DFT results

Q: What does HSE give for the YSc2Cu (1 1 0) surface [Cmcm] (8.5 Å slab) (remark: doubtful: it includes the strain energy of another functional's geometry)?
A: The specific surface energy is 1.5 J m⁻².

Q: What does r²SCAN+SOC give for the NaLi2LaP2 (11-20) surface [P-3m1] (8.6 Å slab) (remark: doubtful: it includes the strain energy of another functional's geometry)?
A: The specific surface energy is 0.9 J m⁻².

Q: What does PBEsol+SOC give for the Fe3Ni2 (1 0 0) surface [Pmna] (4.0 Å slab)?
A: The specific surface energy is 2.4 J m⁻².

Q: What does MS1 give for the LaNi2Si2 (1 0 0) surface [P4/nmm] (8.1 Å slab) (remark: doubtful: it includes the strain energy of another functional's geometry)?
A: The specific surface energy is 1.4 J m⁻².

Q: What does mBEEF give for the La4ZnAl2 (10-11) surface [R-3m] (8.9 Å slab) (remark: doubtful: it includes the strain energy of another functional's geometry)?
A: The specific surface energy is 0.9 J m⁻².

Q: What does HSE give for the MnFe2F8 (1 0 1) surface [I-42m] (8.7 Å slab) (remark: not the ground state)?
A: The specific surface energy is 0.4 J m⁻².

Task: estimate the HSE result for the (110) surface of W2IrPt [P4/mmm] (9.6 Å film) (remark: doubtful: it includes the strain energy of another functional's geometry).
Answer: specific surface energy 3.5 J m⁻²

Q: What does PET-OMAD-S (machine-learned potential) give for the (110) surface of RhPdGa [I4mm] (12.3 Å film)?
A: The specific surface energy is 1.6 J m⁻².

Task: estimate the HSE result for the (110) surface of Ba2Ca3Ag2 [C2/m] (8.4 Å film) (remark: doubtful: it includes the strain energy of another functional's geometry).
Answer: specific surface energy 0.5 J m⁻²

Q: What does MACE-MPA-0 (machine-learned potential) give for the Ta4NbMo5 (1 1 0) surface [P4/mmm] (4.5 Å slab)?
A: The specific surface energy is 2.5 J m⁻².

Task: estimate the GGA-PBEsol result for the (001) surface of TiNb2 [Cmcm] (11.9 Å film).
Answer: specific surface energy 2.1 J m⁻²

Q: What does DFT-LDA give for the Na6MgSn2 (0 0 1) surface [C2/m] (9.2 Å slab) (remark: doubtful: it includes the strain energy of another functional's geometry)?
A: The specific surface energy is 0.3 J m⁻².

Q: What does r²SCAN give for the Ti2Al (10-10) surface [P63/mmc] (11.7 Å slab)?
A: The specific surface energy is 2.4 J m⁻².

Task: estimate the HSE result for the MgAgZn2 (1 0 0) surface [I-4m2] (4.1 Å slab) (remark: doubtful: it includes the strain energy of another functional's geometry).
Answer: specific surface energy 0.8 J m⁻²

Task: estimate the r²SCAN result for the (10-10) surface of Pd2AuZn6 [P-62m] (6.4 Å film).
Answer: specific surface energy 1.2 J m⁻²

Task: estimate the GGA-PBEsol result for the calcium metatantalate (0 1 0) surface [C2/m] (3.8 Å slab).
Answer: specific surface energy 0.8 J m⁻²

Task: estimate the r²SCAN result for the CdHg2STe2 (1 0 0) surface [Imm2] (4.5 Å slab).
Answer: specific surface energy 0.2 J m⁻²

Q: What does GGA-PBEsol give for the (100) surface of BaPt2Ga2 [P4/nmm] (6.7 Å film)?
A: The specific surface energy is 0.9 J m⁻².

Q: What does SevenNet-l3i5 (machine-learned potential) give for the Hf2TiVN4 (11-20) surface [R-3m] (6.2 Å slab)?
A: The specific surface energy is 2.3 J m⁻².

Q: What does PET-OMat-S (machine-learned potential) give for the Au5Ag4 (1 0 0) surface [I4/mmm] (13.0 Å slab)?
A: The specific surface energy is 0.9 J m⁻².

Task: estimate the HSE result for the Ba4IrCuZn2 (11-20) surface [P-6m2] (6.6 Å slab) (remark: doubtful: it includes the strain energy of another functional's geometry).
Answer: specific surface energy 0.5 J m⁻²

Q: What does HSE give for the LaIrIn4 (0 0 1) surface [Pmma] (14.9 Å slab) (remark: doubtful: it includes the strain energy of another functional's geometry)?
A: The specific surface energy is 0.9 J m⁻².

Task: estimate the optB88-vdW result for the (100) surface of Hf4Se [I-42d] (8.2 Å film) (remark: doubtful: it includes the strain energy of another functional's geometry).
Answer: specific surface energy 1.5 J m⁻²

Q: What does HSE give for the Ba2YS3 (11-20) surface [P-3m1] (12.5 Å slab) (remark: doubtful: it includes the strain energy of another functional's geometry)?
A: The specific surface energy is 0.7 J m⁻².

Q: What does r²SCAN+SOC give for the (100) surface of MgPt5Pd2 [I4/mmm] (7.8 Å film) (remark: doubtful: it includes the strain energy of another functional's geometry)?
A: The specific surface energy is 2.0 J m⁻².

Q: What does GGA-PBEsol give for the (10-11) surface of V7W6 [R-3m] (4.2 Å film)?
A: The specific surface energy is 3.3 J m⁻².

Q: What does PET-OMat-S (machine-learned potential) give for the Sr2CaIr (0 1 0) surface [Pnma] (9.7 Å slab)?
A: The specific surface energy is 0.3 J m⁻².

Task: estimate the HSE result for the Heusler MnFe2Ge (1 1 0) surface (4.0 Å slab) (remark: doubtful: it includes the strain energy of another functional's geometry).
Answer: specific surface energy 0.1 J m⁻²

Q: What does GGA-PBEsol give for the orthorhombic MnCoGe (0 0 1) surface (10.5 Å slab)?
A: The specific surface energy is 2.4 J m⁻².

Task: estimate the HISS result for the Cu3AsTe4 (1 1 0) surface [Pmn21] (10.9 Å slab) (remark: doubtful: it includes the strain energy of another functional's geometry).
Answer: specific surface energy 0.4 J m⁻²

Task: estimate the r²SCAN+D4 result for the SrAuP (0 0 1) surface [P213] (9.8 Å slab).
Answer: specific surface energy 0.9 J m⁻²

Q: What does HISS+SOC give for the CdSiN2 (1 1 0) surface [I-42d] (13.5 Å slab) (remark: doubtful: it includes the strain energy of another functional's geometry)?
A: The specific surface energy is 2.0 J m⁻².